First-principles data

Task: estimate the r2SCAN result for the C_O defect in β-gallium(III) oxide (O site with CN = 3 (two neighbors are tetrahedral Ga), charge 0, C off-center after relaxation).
Answer: closest C···O contact distance among O atoms adjacent to C or to its site before relaxation 1.62 Å, stretching constant k(C–O) for the nearest O among atoms neighboring C or its starting site 4.3 eV/Å², carbon–gallium separation (2 closest Ga atoms neighbouring C or its initial position) 1.94 Å, longitudinal force constant between C and each of the 2 nearest Ga atoms neighboring it or its starting site 12.9 eV/Å², interatomic distance from C to its 3rd nearest Ga among the neighbours of C and of its original site 1.98 Å and C–Ga bond-stretching force constant (3rd closest Ga atom among the neighbours of C and of its original site) 11.3 eV/Å²